Calculations on the reaction Al(iBu)3 → AlC8H18* + C4H8* + H* (in which further bonds part too; Al(iBu)3 = triisobutylaluminium) on Cu(111) (clean surface) (A = 1.48 nm², P = 10 Pa) with transition-state theory on rev-vdW-DF2//r2SCAN+rVV10 (remark: this method missed its lab check on sticking probabilities; a lower path may exist) yield a Arrhenius activation energy of the reaction from the adsorbed state (250 °C) of 0.78 eV, a log10 of the rate constant of the reaction from the adsorbed state in s⁻¹ (250 °C) of 4.9 and a log10 of the reaction probability per collision (250 °C) of -0.5.
Calculations on the reaction Ru(EtCp)(NC4H4) → C11H12NRu* + H* (by C-H scission, on the surface's metal atoms; Ru(EtCp)(NC4H4) = (ethylcyclopentadienyl)(pyrrolyl)ruthenium) at a full inhibitor layer of acetylacetone (enol) (bound by Hacac → C5H7O2* + ½ H2; 3.4 per nm²) on clean TiN(100) (A = 1.78 nm², P = 10 Pa) with transition-state theory on rev-vdW-DF2//r2SCAN+rVV10 (remark: not checked against measurements; from a constrained structure, not a true saddle; its electronic state is in doubt; with estimated vibrations) yield a Arrhenius activation energy of the reaction from the adsorbed state (250 °C) of 4.86 eV and a log10 of the rate constant of the reaction from the adsorbed state in s⁻¹ (250 °C) of -33.7.